formula; space group; theory; result
BiBaLiCl₆; P312; SevenNet-l3i5 (machine-learned potential); bulk modulus 21 GPa
Rh₁₄FeV; P4/mmm; DFT (r2SCAN); "density of states within about 0.4 eV of the Fermi level 1.079 states/eV per atom; spin polarisation near the Fermi level 1.93 %; largest spin moment on one atom 3.307 μB"